Simulation summary

BaEuCu2Sb2 [P-3m1], 151Eu Mössbauer spectrum; r2SCAN+rVV10; europium isomer shift referenced to EuF3 -10.3 mm/s; nuclear quadrupole coupling constant of europium -0.68 mm/s; Eu-site Vzz -0.54 ×10²¹ V/m²; electric field gradient asymmetry η at the europium nucleus 0.00
orthorhombic EuNiIn2 intermetallic [Cmcm], 151Eu Mössbauer spectrum; r²SCAN; europium isomer shift referenced to EuF3 -8.1 mm/s; nuclear quadrupole coupling constant of europium 10.61 mm/s; Eu-site Vzz 8.44 ×10²¹ V/m²; electric field gradient asymmetry η at the europium nucleus 0.58
NaEuGdH6 [P3], 151Eu Mössbauer spectrum; r²SCAN; europium isomer shift referenced to EuF3 -9.5 mm/s; nuclear quadrupole coupling constant of europium -1.16 mm/s; Eu-site Vzz -0.92 ×10²¹ V/m²; electric field gradient asymmetry η at the europium nucleus 0.00
tetragonal EuHBr [P4/nmm], 151Eu Mössbauer spectrum; r²SCAN; europium isomer shift referenced to EuF3 -13.0 mm/s; nuclear quadrupole coupling constant of europium 6.30 mm/s; Eu-site Vzz 5.01 ×10²¹ V/m²; electric field gradient asymmetry η at the europium nucleus 0.00
tetragonal EuRh2Ge2 (europium rhodium germanide) [I4/mmm], 151Eu Mössbauer spectrum; r²SCAN; europium isomer shift referenced to EuF3 -8.5 mm/s; nuclear quadrupole coupling constant of europium -12.75 mm/s; Eu-site Vzz -10.1 ×10²¹ V/m²; electric field gradient asymmetry η at the europium nucleus 0.00
orthorhombic Na3Eu2(BO3)3 [Amm2], 151Eu Mössbauer spectrum; r²SCAN; europium isomer shift referenced to EuF3 0.6 mm/s
BaSr2Eu2Cl10 [I4/mmm], 151Eu Mössbauer spectrum; r2SCAN+rVV10; europium isomer shift referenced to EuF3 -14.9 mm/s; nuclear quadrupole coupling constant of europium 1.11 mm/s; Eu-site Vzz 0.88 ×10²¹ V/m²; electric field gradient asymmetry η at the europium nucleus 0.00
rhombohedral CeEuN2 (cerium europium nitride) [R-3m], 151Eu Mössbauer spectrum; r²SCAN; europium isomer shift referenced to EuF3 -5.6 mm/s; nuclear quadrupole coupling constant of europium -6.66 mm/s; Eu-site Vzz -5.30 ×10²¹ V/m²; electric field gradient asymmetry η at the europium nucleus 0.00
cubic LiEu2(CN2)Br3 [Fd-3m], 151Eu Mössbauer spectrum; r²SCAN; europium isomer shift referenced to EuF3 -13.6 mm/s; nuclear quadrupole coupling constant of europium -15.32 mm/s; Eu-site Vzz -12.2 ×10²¹ V/m²; electric field gradient asymmetry η at the europium nucleus 0.00
tetragonal Li2EuSiSe4 [I-42m], 151Eu Mössbauer spectrum; r²SCAN; europium isomer shift referenced to EuF3 -13.9 mm/s; nuclear quadrupole coupling constant of europium -3.64 mm/s; Eu-site Vzz -2.89 ×10²¹ V/m²; electric field gradient asymmetry η at the europium nucleus 0.00
orthorhombic KEuZnTe3 (potassium europium zinc telluride) [Cmcm], 151Eu Mössbauer spectrum; r2SCAN+rVV10; europium isomer shift referenced to EuF3 -5.8 mm/s; nuclear quadrupole coupling constant of europium -1.26 mm/s; Eu-site Vzz -1.00 ×10²¹ V/m²; electric field gradient asymmetry η at the europium nucleus 0.46
NaEuGeO4 [Pnma], 151Eu Mössbauer spectrum; r²SCAN; europium isomer shift referenced to EuF3 1.9 mm/s
trigonal Cs2EuF6 (cesium europium fluoride) [P-3m1], 151Eu Mössbauer spectrum; r²SCAN; europium isomer shift referenced to EuF3 10.4 mm/s
orthorhombic LiBaEuO3 (lithium barium europium oxide) [Cmcm], 151Eu Mössbauer spectrum; r²SCAN; europium isomer shift referenced to EuF3 2.0 mm/s
FrEuZnTe3 [Cmcm], 151Eu Mössbauer spectrum; r2SCAN+rVV10; europium isomer shift referenced to EuF3 -5.6 mm/s; nuclear quadrupole coupling constant of europium -0.69 mm/s; Eu-site Vzz -0.55 ×10²¹ V/m²; electric field gradient asymmetry η at the europium nucleus 0.18
Li2EuYF8 [I-4], 151Eu Mössbauer spectrum; r²SCAN; europium isomer shift referenced to EuF3 2.0 mm/s
tetragonal CeEuOS2 [P4/nmm], 151Eu Mössbauer spectrum; r²SCAN; europium isomer shift referenced to EuF3 -5.7 mm/s; nuclear quadrupole coupling constant of europium 11.23 mm/s; Eu-site Vzz 8.93 ×10²¹ V/m²; electric field gradient asymmetry η at the europium nucleus 0.00
orthorhombic EuMgF4 (europium magnesium fluoride) [Cmcm], 151Eu Mössbauer spectrum; r²SCAN; europium isomer shift referenced to EuF3 -15.9 mm/s; nuclear quadrupole coupling constant of europium 21.72 mm/s; Eu-site Vzz 17.3 ×10²¹ V/m²; electric field gradient asymmetry η at the europium nucleus 0.52
EuGe2O5 [C2/c], 151Eu Mössbauer spectrum; r²SCAN; europium isomer shift referenced to EuF3 -11.3 mm/s; nuclear quadrupole coupling constant of europium 28.36 mm/s; Eu-site Vzz 22.6 ×10²¹ V/m²; electric field gradient asymmetry η at the europium nucleus 0.17
tetragonal CeEuCo4Si4 (cerium europium cobalt silicide) [P4/mmm], 151Eu Mössbauer spectrum; r²SCAN; europium isomer shift referenced to EuF3 -5.1 mm/s; nuclear quadrupole coupling constant of europium -10.00 mm/s; Eu-site Vzz -7.95 ×10²¹ V/m²; electric field gradient asymmetry η at the europium nucleus 0.00
orthorhombic CeEu2Si4 (cerium europium silicide) [Immm], 151Eu Mössbauer spectrum; r²SCAN; europium isomer shift referenced to EuF3 -7.3 mm/s; nuclear quadrupole coupling constant of europium -2.58 mm/s; Eu-site Vzz -2.05 ×10²¹ V/m²; electric field gradient asymmetry η at the europium nucleus 0.42
EuY2Se4 [Pnma], 151Eu Mössbauer spectrum; r2SCAN+rVV10; europium isomer shift referenced to EuF3 -12.9 mm/s; nuclear quadrupole coupling constant of europium -2.74 mm/s; Eu-site Vzz -2.18 ×10²¹ V/m²; electric field gradient asymmetry η at the europium nucleus 0.76
trigonal CaEu(OH)2Cl2 [P3m1], 151Eu Mössbauer spectrum; r²SCAN; europium isomer shift referenced to EuF3 -12.6 mm/s; nuclear quadrupole coupling constant of europium 18.58 mm/s; Eu-site Vzz 14.8 ×10²¹ V/m²; electric field gradient asymmetry η at the europium nucleus 0.00
CsEuBi [P4/nmm], 151Eu Mössbauer spectrum; r2SCAN+rVV10; europium isomer shift referenced to EuF3 -9.7 mm/s; nuclear quadrupole coupling constant of europium 7.47 mm/s; Eu-site Vzz 5.94 ×10²¹ V/m²; electric field gradient asymmetry η at the europium nucleus 0.00
triclinic K4Eu2UGe4O16 [P-1], 151Eu Mössbauer spectrum; r²SCAN; europium isomer shift referenced to EuF3 1.6 mm/s
tetragonal EuMgGa3 intermetallic [I-4m2], 151Eu Mössbauer spectrum; r²SCAN; europium isomer shift referenced to EuF3 -9.8 mm/s; nuclear quadrupole coupling constant of europium 8.49 mm/s; Eu-site Vzz 6.76 ×10²¹ V/m²; electric field gradient asymmetry η at the europium nucleus 0.00
monoclinic CaEu2IrO6 (calcium europium iridium oxide) [P2_1/c], 151Eu Mössbauer spectrum; r²SCAN; europium isomer shift referenced to EuF3 -3.9 mm/s
orthorhombic K2EuNb5O15 (potassium europium niobium oxide) [Pbam], 151Eu Mössbauer spectrum; r²SCAN; europium isomer shift referenced to EuF3 -1.4 mm/s
orthorhombic EuYCuSeS2 [Cmcm], 151Eu Mössbauer spectrum; r²SCAN; europium isomer shift referenced to EuF3 -12.7 mm/s; nuclear quadrupole coupling constant of europium -8.55 mm/s; Eu-site Vzz -6.80 ×10²¹ V/m²; electric field gradient asymmetry η at the europium nucleus 0.69
monoclinic KEuSiS4 [P2_1/m], 151Eu Mössbauer spectrum; r²SCAN; europium isomer shift referenced to EuF3 -4.4 mm/s
monoclinic EuPSe3 [P2_1/c], 151Eu Mössbauer spectrum; r2SCAN+rVV10; europium isomer shift referenced to EuF3 -12.8 mm/s; nuclear quadrupole coupling constant of europium -5.12 mm/s; Eu-site Vzz -4.07 ×10²¹ V/m²; electric field gradient asymmetry η at the europium nucleus 0.70
Ba3EuI8 [I4/mmm], 151Eu Mössbauer spectrum; r2SCAN+rVV10; europium isomer shift referenced to EuF3 -15.1 mm/s; nuclear quadrupole coupling constant of europium 0.01 mm/s; Eu-site Vzz 0.007 ×10²¹ V/m²; electric field gradient asymmetry η at the europium nucleus 0.00